Simulation summary

## Mo (Im-3m), He trapped at a vacancy, He next to 14 Mo
r2SCAN meta-GGA results
shortest He-Mo distance: 2.74 Å
distance of He from the nearest ideal Mo site (a vacated one): 0.00 Å